Calculated properties

| Compound | Space group | Method | Volume per atom [Å³/atom] |
|---|---|---|---|
| BiDyRh | Pnma | r2SCAN meta-GGA | 22.3 |